First-principles data

Q: What does r2SCAN meta-GGA give for TiIr2W [#123]?
A: The incompressibility is 294 GPa.

Task: estimate the DFT (PBE) result for rock-salt ScP [#225].
Answer: incompressibility 98 GPa

Task: estimate the DFT-LDA result for NaCl-type RbI.
Answer: incompressibility 15 GPa
When it is measured, the bulk modulus is 11.1 GPa (300 K).

Task: estimate the DFT (PBEsol) result for Hf2Cd [I4/mmm].
Answer: incompressibility 99 GPa

Task: estimate the DFT (PBEsol) result for FeSi-type RuSi [#198].
Answer: incompressibility 230 GPa

Task: estimate the EAM (force field) result for Pb [#225].
Answer: incompressibility 50 GPa
As measured, it has a bulk modulus of 46 GPa (fcc).

Task: estimate the r2SCAN meta-GGA result for Zr3HfN4 [#187].
Answer: incompressibility 263 GPa

Task: estimate the DFT (PBEsol) result for NbO [#221].
Answer: incompressibility 266 GPa

Q: What does PET-MAD-S 1.6 (machine-learned potential) give for GaAl2BN4 [I-42m]?
A: The incompressibility is 224 GPa.

Q: What does PET-OMAD-S (machine-learned potential) give for wurtzite HgSe [P63mc]?
A: The incompressibility is 49 GPa.
When HgSe (zincblende, F-43m) is measured, the bulk modulus is 51.7 GPa.

Q: What does DFT (PBEsol) give for In2ScYN4 [#160]?
A: The incompressibility is 183 GPa.

Task: estimate the DFT (PBEsol) result for Ca4TeSe3 [#221].
Answer: incompressibility 48 GPa

Q: What does DFT (PBEsol) give for rock-salt SrS?
A: The incompressibility is 53 GPa.
Measurements on SrS (Fm-3m) find a bulk modulus of 58 GPa.

Q: What does DFT (PBEsol) give for GaB2N2P [#119]?
A: The incompressibility is 214 GPa.

Q: What does SevenNet-0 (machine-learned potential) give for W2TaC3 [P-6m2]?
A: The incompressibility is 334 GPa.

Q: What does DFT (PBEsol) give for InGaN2 [P-4m2] (+1.2% uniaxial strain along [001])?
A: The incompressibility is 157 GPa.